Computed values

formula, space group, theory, remark, result
SrMo3O6(PO4)2, P21/m, r²SCAN+U, without LO-TO splitting, top zone-centre optical mode 1165 cm⁻¹
MgNi2AsO6, P1, r²SCAN+U, without LO-TO splitting, top zone-centre optical mode 718 cm⁻¹
1T-Ta2CS2, -, r²SCAN+rVV10, -, pressure dependence ∂ν_i/∂P of the highest-frequency vibration 4.9 cm-1/GPa; mode Grüneisen parameter of the highest-frequency phonon 0.46; minimum mode Grüneisen parameter for frequencies at or above 50 cm-1 0.26; B_0 57 GPa
In7GaP8, F-43m, r2SCAN meta-GGA, -, lattice dilation term of the bandgap temperature coefficient at 300 K -0.06 meV/K; zero-point lattice expansion (ZPLE) contribution to the band gap ZPR -21 meV; ΔE_g(300 K) from thermal expansion (incl. zero-point) -26 meV
ZrP2, Pnma, r2SCAN meta-GGA, -, Drude plasma frequency in the a direction 2.6 eV; ω_p (E ∥ b) 2.5 eV; c-axis plasma frequency 1.6 eV
Sn3Ge, P-4m2, r2SCAN meta-GGA, -, zero-point lattice expansion ΔV/V 0.30 % of volume; V(300 K) 32.27 Å³ per atom; density at 300 K 5.52 g/cm³; bulk modulus without zero-point or thermal effects 48 GPa; bulk modulus at 0 K 47 GPa; bulk modulus at 300 K 46 GPa
FeOF, Pmn21, HSE06 hybrid DFT, -, high-frequency dielectric constant 4.19; refractive index 2.05; Δn 0.300; reflectivity below the band gap 0.118; clamped-ion polarisability 4.08 Å³ per formula unit
BaSrCu2O4, Amm2, r²SCAN and HSE06, -, frequency ω of the strongest infrared-active mode 442 cm⁻¹; integrated intensity of the strongest infrared absorption band 1224 km/mol; total integrated IR intensity 4306 km/mol; wavenumber of the highest-lying longitudinal polar phonon 669 cm⁻¹